Computed values

TiSn$_{3}$SSe$_{7}$ in Pm, Te dopant on a Se site (Te$_{Se}$) (site 3 of 7), 1/14 substitution / HSEsol / calculated energy gap between occupied and unoccupied states: 0.000 eV
LaYCu$_{2}$ in Fm$\bar{3}$m, Ni dopant on a Cu site (Ni$_{Cu}$), 1/16 substitution / HSE06 hybrid DFT / density of states within about 0.4 eV of the Fermi energy: 0.642 states/eV per atom
TiCr$_{2}$Te$_{2}$S$_{4}$ in Cm / rVV10 / density of states within about 0.4 eV of the Fermi energy: 0.493 states/eV per atom / electron spin polarization in an energy window around E$_{F}$: 56.62 % / maximum local spin moment: 2.516 Bohr magnetons / enthalpy of mixing ΔH$_{mix}$ from the C2/m end members TiCr$_{2}$Te$_{6}$ and TiCr$_{2}$S$_{6}$: -11.06 meV per atom
BeZn2SeTe2 in P3m1 / DFT (PBEsol) / hole eff. mass (directional harmonic avg.): 0.238 m₀ / Hill-averaged shear modulus G$_{H}$: 29.52 GPa / modulus of elasticity (Hill average): 75.62 GPa / second-order elastic constant C$_{11}$: 100.9 GPa / second-order elastic constant C$_{12}$: 36.14 GPa
CrGaSe3 in Cmc21, sheet, 1 layer / SOGGA / maximum local spin moment: 2.960 Bohr magnetons
Ca$_{6}$S$_{5}$ in C2/m, (010)-oriented surface, slab thickness = 6.0 Å / HISS / calculated smallest valence-to-conduction band gap at the same k-point: 1.759 eV
CsAgCl3 in I4/mmm, neutral Cl vacancy (5-fold site), 40-atom cell / DFT-LDA / density of states within about 0.4 eV of the Fermi energy: 0.239 states/eV per atom
NiIn$_{3}$ in P4$_{2}$/mnm, (100)-oriented surface, slab thickness = 16.9 Å / r2SCAN meta-GGA / work function: 4.26 eV